Calculated properties

hexagonal Sc₂C (discandium carbide) (P6₃mc) | PBEsol (remark: doubtful) | resistivity from phonons at 300 K (in the basal plane): 38.63 μΩ cm | resistivity from phonons at 300 K (along c): 156.8 μΩ cm | electron-phonon coupling constant λ: 0.274 | electrons' mean free path at 300 K: 4.165 nm